DFT results

layered hexagonal (held flat) GaN with Gd on 8.33% of the cation sites, clamped to the wurtzite phase's (0001) plane at -1% biaxial strain, one quasi-random Ga44Gd4N48 cell by r²SCAN+rVV10 -> effective number of nearest neighbors of Ga 3.1, average length of bonds to Ga 1.847 Å, effective number of nearest neighbors of Gd 4.2, average length of bonds to Gd 2.213 Å, effective number of nearest neighbors of N 2.9, average length of bonds to N 1.849 Å
Ge-substituted GaN in the zinc blende structure, 6.25% of cation sites, charge-balanced by empty cation sites (2.08% of cation sites), zero stress, one Ga44Ge3N48 special quasirandom structure (SQS) by r²SCAN+rVV10 -> effective number of nearest neighbors of Ga 4.0, average length of bonds to Ga 1.942 Å, effective number of nearest neighbors of Ge 3.9, average length of bonds to Ge 1.872 Å, effective number of nearest neighbors of N 3.9, average length of bonds to N 1.936 Å
layered hexagonal (held flat) GaN with B on 16.7% of the cation sites, stress-free, one quasi-random Ga40B8N48 cell by r²SCAN+rVV10 -> effective number of nearest neighbors of Ga 3.3, average length of bonds to Ga 1.897 Å, effective number of nearest neighbors of B 2.9, average length of bonds to B 1.503 Å, effective number of nearest neighbors of N 2.5, average length of bonds to N 1.735 Å
polar orthorhombic (Pca21) Hf0.5Zr0.5O2 with Ga on 6.25% of the cation sites and compensating vacancies on 1.56% of the O sites, (111) film at 0% biaxial strain, one quasi-random Hf15Zr15Ga2O63 cell by r²SCAN+rVV10 -> effective number of nearest neighbors of Ga 5.0, average length of bonds to Ga 1.963 Å, effective number of nearest neighbors of Hf 6.7, average length of bonds to Hf 2.127 Å, effective number of nearest neighbors of Zr 6.5, average length of bonds to Zr 2.135 Å
rs-GaN with 12.5 cation% Li and 12.5 cation% Nb, zero stress, one Ga36Li6Nb6N48 special quasirandom structure (SQS) by r²SCAN+rVV10 -> effective number of nearest neighbors of Ga 5.7, average length of bonds to Ga 2.097 Å, effective number of nearest neighbors of Nb 5.2, average length of bonds to Nb 2.066 Å, effective number of nearest neighbors of Li 5.8, average length of bonds to Li 2.211 Å